Simulation summary

crystal, case, method, remark, result
low-density amorphous InGaZnO4 (mass density 5.24 g/cm³) containing an H_i defect, 168-atom sample no. 7, HISS, a learned potential made the glass; not checked against measurements, "+1/-1 charge-state transition level measured downward from the CBM (each charge at its preferred site, non-hydride configurations excluded at -1) -0.42 eV; thermodynamic (+1/-1) level measured downwards from the conduction band minimum, with the site optimized separately for each charge state 0.11 eV"
oxygen vacancy in amorphous In–Ga–Zn–O (In:Ga:Zn = 1:4:1), 174-atom sample no. 1, DFT-HSE06, a learned potential made the glass; not checked against measurements; the RPA puts such levels lower in energy; corrected for the glass's own relaxation, "thermodynamic (+2/0) level measured downwards from the conduction band minimum, with the site optimized separately for each charge state -0.34 eV"
Sn on B's site beside a vacancy of N in free-standing monolayer h-BN, -, DFT-HSE06, the conduction band edge is a weakly bound state; such values missed their lab check, (+/0) level's depth below the conduction band minimum 5.32 eV; (0/-) level's depth below the conduction band minimum 1.03 eV
oxygen vacancy in amorphous In–Ga–Zn–O (In:Ga:Zn = 2:1:3), 162-atom sample no. 4, DD-PBE0, a learned potential made the glass; not checked against measurements; corrected for the glass's own relaxation, "thermodynamic (+2/0) level measured downwards from the conduction band minimum, with the site optimized separately for each charge state -0.22 eV"
N_O in amorphous In-Ga-Zn-O (In:Ga:Zn = 2:1:1), "at an O site originally bonded to Ga at 1.79 Å, Zn at 1.93 Å, In at 2.08 Å", DD-PBE0, "a learned potential made the glass; not checked against measurements, and a related check on crystals missed; one site in one model", (+/-) level's depth below the conduction band minimum 0.68 eV; (+/-) level relative to the valence band maximum 2.52 eV
N on O's site in amorphous Ga2O3, "at an O site originally bonded to Ga at 1.82 Å, Ga at 1.87 Å, Ga at 2.16 Å", HISS, "a learned potential made the glass; not checked against measurements, and a related check on crystals missed; one site in one model", (+/-) level's depth below the conduction band minimum 1.96 eV; (+/-) level relative to the valence band maximum 2.52 eV
self-trapped holes (a peroxide at charge +2) in amorphous In-Ga-Zn oxide (In:Ga:Zn = 1:1:2), "on atoms within a few Å of an O site at the top of the valence band, originally bonded to Zn at 1.82 Å, Zn at 1.91 Å, In at 2.14 Å", DD-PBE0, "a learned potential made the glass; not checked against measurements, and a related check on crystals missed; a single hole may be bound too weakly; one site in one model; its electronic state is unsure", (2+/+) level's depth below the conduction band minimum 1.59 eV; (+/0) level's depth below the conduction band minimum 2.88 eV; (2+/+) level relative to the valence band maximum 1.83 eV; (+/0) level relative to the valence band maximum 0.54 eV
one N atom replacing one O atom in amorphous In-Ga oxide (In:Ga atomic ratio 1:2), "at an O site originally bonded to Ga at 1.90 Å, Ga at 1.90 Å, Ga at 1.97 Å, In at 2.54 Å", DFT-HSE06, "a learned potential made the glass; not checked against measurements, and a related check on crystals missed; a single hole may be bound too weakly; one site in one model", (+/0) level's depth below the conduction band minimum 1.04 eV; (0/-) level's depth below the conduction band minimum 1.90 eV; (+/0) level relative to the valence band maximum 2.00 eV; (0/-) level relative to the valence band maximum 1.13 eV
amorphous In2O3 containing an H_i defect, 180-atom sample no. 2, DFT-r2SCAN, a learned potential made the glass; not checked against measurements; the RPA puts such levels lower in energy; the trap may ionise in a larger cell, "thermodynamic (+1/-1) level measured downwards from the conduction band minimum, with the site optimized separately for each charge state -1.28 eV"
oxygen vacancy in amorphous In–Ga–O (In:Ga = 1:5), 180-atom sample no. 7, DFT-r2SCAN, a learned potential made the glass; not checked against measurements; the RPA puts such levels lower in energy, "thermodynamic (+2/0) level measured downwards from the conduction band minimum, with the site optimized separately for each charge state -0.22 eV"